Computed values

bare Ir(111), F atom (bonded to Ta; 3.1 Å above the adsorbate-free surface's top heavy atom; one of 2 alike) of intact adsorbed TaF5, coverage 0.98 per nm² by RPBE ΔSCF on r2SCAN+rVV10 geometries (remark: its lab check passed, but had no case like this) → EB(F 1s) (EF = 0, calibrated to one experimental line) 684.42 eV
H–Ge(100)(2×1) with one Ge–H bond per dimer atom, F atom (in ClFH; bonded to Cl) of reacted ClF3 (split into ClF (on H) and 2 × F (on Ge)), 0.78 nm⁻² coverage by r2SCAN ΔSCF on r2SCAN+rVV10 geometries (remark: other products may be lower; less sure, as electrons probably drifted into a level that the hole pulls down) → binding energy Eb of the fluorine 1s level with respect to the vacuum level of the surface without adsorbates (calibrated to one measured line) 686.83 eV
fluorinated monoclinic HfO2(-111), with 18.3 F per nm², surface F atom (bonded to Hf, and to Zr of the adsorbate; 0.6 Å below the adsorbate-free surface's top heavy atom) beside intact adsorbed ZrCl4, coverage 0.76 per nm² by PBEsol ΔSCF on r2SCAN+rVV10 geometries (remark: its lab check passed, but had no case like this; the surface is metastable, as it has a lower form; partly dissociated, with a bond stretched by over 18%) → binding energy Eb of the fluorine 1s level with respect to the vacuum level of the surface without adsorbates (calibrated to one measured line) 691.28 eV
Si₄O₅N₂ on (001)-oriented Si, added F atom (bonded to 1 Si at 1.60 Å; 0.3 Å into the amorphous Si4O5N2 from the interface) at a Si dangling bond (backed by three Si, a model of the Pb1 centre) with added F (charge 0; 0.4 Å into the Si from the interface) in a stack by HSE06 ΔSCF (remark: atoms' shifts narrowly missed their lab check; one small model of the interface) → F 1s peak position in binding energy (zero at the Si VBM, one-point experimental calibration) 684.75 eV
hydroxylated MgO(111), with 13.1 bridging OH per nm², F atom (bonded to 3 Mg of the surface; accepting an H bond from O) of reacted CF2 (split into CHFO (with OH from the slab, with no bond to the surface) and F (on Mg)), coverage 1.09 per nm² by r2SCAN ΔSCF on r2SCAN+rVV10 geometries (remark: its lab check passed, but had no case like this; other products may be lower) → binding energy Eb of the fluorine 1s level with respect to the vacuum level of the surface without adsorbates (calibrated to one measured line) 688.74 eV
clean AlN(101̄0) surface, F atom (bonded to C; F-C 1.36 Å; one of 3 alike) of intact adsorbed hexafluorobutadiene, 1.08 nm⁻² coverage by HSE06 ΔSCF on r2SCAN+rVV10 geometries (remark: its lab check passed, but had no case like this; at best metastable, as a reacted form is lower) → binding energy Eb of the fluorine 1s level with respect to the vacuum level of the surface without adsorbates (calibrated to one measured line) 691.53 eV
clean GaAs(110) surface, F atom (in F3S, which has no bond to the surface; bonded to S; F-S 1.53 Å) of reacted SF6 (split into F3S (with no bond to the surface) and 3 × F (on Ga)), 0.74 nm⁻² coverage by HSE06 ΔSCF on r2SCAN+rVV10 geometries (remark: its lab check passed, but had no case like this; other products may be lower; less sure, as electrons probably drifted into a level that the hole pulls down; a charge-transfer final state, so the main line may lie higher) → binding energy Eb of the fluorine 1s level with respect to the vacuum level of the surface without adsorbates (calibrated to one measured line) 693.62 eV
hydroxylated β-Ga2O3(010), with 5.8 terminal OH and 5.8 bridging OH per nm², F atom (bonded to Mo; F-Mo 1.83 Å; one of 2 alike) of intact adsorbed MoF6, coverage 0.73 per nm² by r2SCAN ΔSCF on r2SCAN+rVV10 geometries (remark: its lab check passed, but had no case like this; at best metastable, as a reacted form is lower; a bond of the surface opens; less sure, as electrons probably drifted into a level that the hole pulls down) → binding energy Eb of the fluorine 1s level with respect to the vacuum level of the surface without adsorbates (calibrated to one measured line) 690.66 eV
model 2 of the amorphous SiO₂/amorphous InGaZnO₄ heterostructure, added F atom (bonded to 2 In at 2.25 to 2.37 Å with an angle of 102°; 1.9 Å into the amorphous InGaZnO4 from the interface) at an O vacancy with added F (charge +1; 1.9 Å into the amorphous InGaZnO4 from the interface) in a stack by r2SCAN ΔSCF on HSE06 geometries (remark: atoms' shifts narrowly missed their lab check; one small model of the interface) → F 1s core level to amorphous InGaZnO₄ VBM energy separation (calibrated to one measured peak) 683.43 eV
α-cristobalite SiO₂(101) slab with a surface F density of 4.9 atoms/nm², surface F atom (bonded to Zr of the adsorbate; 0.4 Å above the adsorbate-free surface's top heavy atom) beside reacted Zr(NMe2)4 (split into C6H18FN3Zr (with F from the slab, on O and Si) and C2H6N (on Si)), 0.61 nm⁻² coverage by HSE06 ΔSCF on r2SCAN+rVV10 geometries (remark: its lab check passed, but had no case like this; other products may be lower) → binding energy Eb of the fluorine 1s level with respect to the vacuum level of the surface without adsorbates (calibrated to one measured line) 690.63 eV
fluorinated w-ZnO(101̄0), 11.9 F nm⁻², surface F atom (bonded to 3 Zn; 3.0 Å below the adsorbate-free surface's top heavy atom; one of 2 alike) beside reacted HCl (split into Cl (on Zn) and H (on O)), 0.75 nm⁻² coverage by PBEsol ΔSCF on r2SCAN+rVV10 geometries (remark: its lab check passed, but had no case like this; the surface is metastable, as it has a lower form; other products may be lower) → binding energy Eb of the fluorine 1s level with respect to the vacuum level of the surface without adsorbates (calibrated to one measured line) 691.02 eV
OH- and NH-covered beta-phase Si₃N₄(0001) (6.0 and 6.0 per nm², respectively), F atom (bonded to Mo; accepting 2 H bonds from N) of intact adsorbed MoF6, 0.67 nm⁻² coverage by PBEsol ΔSCF on r2SCAN+rVV10 geometries (remark: its lab check passed, but had no case like this; the surface is metastable, as it has a lower form; a bond of the surface opens; less sure, as electrons probably drifted into a level that the hole pulls down) → binding energy Eb of the fluorine 1s level with respect to the vacuum level of the surface without adsorbates (calibrated to one measured line) 689.63 eV